At the DD-PBE0 on HSE06 geometries level, the point defect B_C in 3C-SiC [F-43m, No. 216] (3C polytype, charge +1, spin 1, about C3v symmetry) (remark: the ground state is unsure) shows a spin population summed over all B atoms of 0.57 electrons, a spin population summed over all C atoms of 1.05 electrons and a spin population summed over all Si atoms of 0.38 electrons.